Computed values

Crystal	Symmetry	Method	Formation enthalpy [eV atom⁻¹]
tetragonal AlLiGeSe₄	I-4, No. 82	r2SCAN+rVV10	-0.83
monoclinic Bi₂Ba₂O₅	P2₁/c, No. 14	r2SCAN+rVV10	-2.16